Li₂Sr₃Hf₈N₁₂ (R3̄m), wavelength: 633, thickness: 10 / DFT (r2SCAN) / least plasma energy over polarisations 0.74 eV / ratio of the second-greatest to the greatest of the three principal plasma energies 1 / width of the clear window above the lowest plasmon 0.02 eV / reflectance at 633 nm 22 % / plasmonic quality −ε1/ε2 at 633 nm 0.12 / lightness L* 39
PtGaAl (P42/mmc) / DFT (r2SCAN) / volume 17 Å³ per atom
LuAgSe₂ (R3̄m) / DFT (r2SCAN) / magnetic moment 0.0 μB per atom
TlScS₂ (P6₃/mmc) / DFT (r2SCAN) / density 5.61 g/cm³ / energy above competing phases -20 meV/atom / cohesive energy 4.60 eV/atom